Simulation summary

the elementary step SiH4* ⟶ SiH3* + H* on an Ir(211) surface precovered with hexafluoroacetylacetonate at 1.6 nm⁻² (1.82 nm² cell, hfac: hexafluoroacetylacetonate) was studied in harmonic transition-state theory on rev-vdW-DF2 (remark: this method missed its lab check on clean surfaces' barriers; the saddle is mainly another motion than the bond's breaking; may be too fast, as any rise to the separated fragments isn't counted; a reactant or product has no intact minimum), where its log10 γ (reaction probability per gas-phase collision with the surface, no blocking by the layer, 300 °C) equals -2.6.
the reaction Ru(PhEt)(chd)* → Ru(chd)* + PhEt* on Ru(10-15) precovered with 5.9 O per nm² (1.69 nm² cell, PhEt: ethylbenzene, chd: 1,3-cyclohexadiene) was studied in harmonic transition-state theory on RPBE//rev-vdW-DF2 (remark: the layer rearranges into a higher form than its reference, and a lower one may exist; the search may have missed a lower arrangement of the layer; may be too fast, as any rise to the separated fragments isn't counted), where its log10 γ (reaction probability per gas-phase collision with the surface, no blocking by the layer, 300 °C) equals -8.5.
Within harmonic transition-state theory on optB88-vdW//rev-vdW-DF2, dissociation of one CH3CH(CH2)CH3 ligand from adsorbed Al(CH3CH(CH2)CH3)3, giving Al(CH3CH(CH2)CH3)2* and CH3CH(CH2)CH3*, on Al/Ni-terminated NiAl(110) at a Cl precoverage of 6.1 nm⁻² (lateral cell area: 1.64 nm²) (remark: the same calculation in rev-vdW-DF2 missed its lab check on clean surfaces' barriers; the saddle has no imaginary mode on a rigid slab; the layer rearranges into a higher form than its reference, and a lower one may exist; the search may have missed a lower arrangement of the layer; the saddle is mainly another motion than the bond's breaking; may be too fast, as any rise to the separated fragments isn't counted) is found to have a log10 γ (reaction probability per gas-phase collision with the surface, no blocking by the layer, 300 °C) of -0.2.
Within harmonic transition-state theory on optB88-vdW//rev-vdW-DF2, the surface reaction Al(CH3)2Cl* → Al(CH3)2* + Cl* on aluminum-terminated RuAl(100) precovered with 1.9 PF3/nm² (lateral cell area: 1.07 nm²) (remark: the same calculation in rev-vdW-DF2 missed its lab check on clean surfaces' barriers; may be too fast, as any rise to the separated fragments isn't counted) is found to have a log10 γ (reaction probability per gas-phase collision with the surface, no blocking by the layer, 300 °C) of 0.0.
Within harmonic transition-state theory on optB88-vdW//rev-vdW-DF2, HCHO* → HCO* + H* on Cp-precovered Rh(111) (1.9 Cp/nm²) (lateral cell area: 1.57 nm²) (remark: the same calculation in rev-vdW-DF2 missed its lab check on clean surfaces' barriers; any barrier to entering the layer is left out) is found to have a log10 γ (reaction probability per gas-phase collision with the surface, no blocking by the layer, 300 °C) of 0.0.
the reaction Ni(CH2CHCH2)(Cp)* → Ni(CH2CCH2)(Cp)* + H* on Si-terminated NiSi2(111) precovered with 5.2 CH2CHCH2 per nm² (lateral cell area: 1.15 nm²) was studied in harmonic transition-state theory on rev-vdW-DF2 (remark: this method missed its lab check on clean surfaces' barriers; the layer has a lower arrangement that the search missed; the surface itself rearranges; counts from the reactant's rearranged layer; the top may be too high, as its layer is in a higher form than the reactant's; the search may have missed a lower arrangement of the layer; may be too fast, as any rise to the separated fragments isn't counted), where its log10 γ (reaction probability per gas-phase collision with the surface, no blocking by the layer, 300 °C) equals -21.4.
Within harmonic transition-state theory on rev-vdW-DF2, the reaction Co(Me-amd)2* → Co(Me-amd)* + Me-amd* on Co/Si-terminated CoSi(100) precovered with 14.1 Si per nm² (1.56 nm² cell, Me-amd: N,N'-dimethylacetamidinate) (remark: this method missed its lab check on clean surfaces' barriers; the barrier may be far too high, as the path may not begin at the reactant's lowest pose; the surface itself rearranges; the saddle is mainly another motion than the bond's breaking; may be too fast, as any rise to the separated fragments isn't counted; DFT didn't follow the whole path) is found to have a log10 of the probability of reaction per surface impingement from the gas at 300 °C of 0.0.
Within harmonic transition-state theory on RPBE//rev-vdW-DF2, Si3H8* → SiH3SiH2SiH2* + H* on Si-terminated C54-TiSi2(111) with preadsorbed CH3CH(CH3)O at 4.4 nm⁻² (lateral cell area: 1.36 nm²) (remark: the layer has a lower arrangement that the search missed; the saddle has no imaginary mode on a rigid slab; the surface itself rearranges; counts from the reactant's rearranged layer; the top may be too high, as its layer is in a higher form than the reactant's; the search may have missed a lower arrangement of the layer; the barrier may be too low, as DFT didn't follow the whole path) is found to have a log10 γ (reaction probability per gas-phase collision with the surface, no blocking by the layer, 300 °C) of -38.0.
O transfer to the surface (MoO2Cl2* → MoOCl2* + O*) on the Si-terminated Mo3Si(110) slab with a preadsorbed Mo layer of 17.7 atoms nm⁻² (lateral cell area: 1.35 nm²) was studied in harmonic transition-state theory on optB88-vdW//rev-vdW-DF2 (remark: the same calculation in rev-vdW-DF2 missed its lab check on clean surfaces' barriers; the barrier may be far too high, as the path may not begin at the reactant's lowest pose; may be too fast, as any rise to the separated fragments isn't counted), where its log10 of the probability of reaction per surface impingement from the gas at 300 °C equals 0.0.
CH3OH(ad) → CH3O(ad) + H(ad) on Mo(110) with toluene precoverage 1.1 nm⁻² (lateral cell area: 1.75 nm²) was studied in harmonic transition-state theory on optB88-vdW//rev-vdW-DF2 (remark: the same calculation in rev-vdW-DF2 missed its lab check on clean surfaces' barriers; any barrier to entering the layer is left out), where its log10 γ (reaction probability per gas-phase collision with the surface, no blocking by the layer, 300 °C) equals 0.0.
the reaction Si2H6* → 2 SiH3* on Si-terminated tetragonal WSi2(112) precovered with 9.6 CO per nm² (1.24 nm² cell) was studied in harmonic transition-state theory on RPBE//rev-vdW-DF2 (remark: the layer has a lower arrangement that the search missed; the saddle has no imaginary mode on a rigid slab; the surface itself rearranges; counts from the reactant's rearranged layer; the top may be too high, as its layer is in a higher form than the reactant's; the search may have missed a lower arrangement of the layer; may include a further rebuilding of the surface; the layer is metastable; DFT didn't follow the whole path), where its log10 γ (reaction probability per gas-phase collision with the surface, no blocking by the layer, 300 °C) equals -30.0.
Within harmonic transition-state theory on optB88-vdW//rev-vdW-DF2, the elementary step Ni(CH2CHCH2)2* → Ni(CH2CHCH2)(CH2CCH2)* + H* on δ-phase Ni2Si(100) in the b < a < c axis setting (Ni termination) with Si pre-adsorbed at 13.4 per nm² (lateral cell area: 1.05 nm²) (remark: the same calculation in rev-vdW-DF2 missed its lab check on clean surfaces' barriers; the barrier may be far too high, as the path may not begin at the reactant's lowest pose; the surface itself rearranges; DFT didn't follow the whole path; may be too fast, as any rise to the separated fragments isn't counted) is found to have a log10 of the probability of reaction per surface impingement from the gas at 300 °C of 0.0.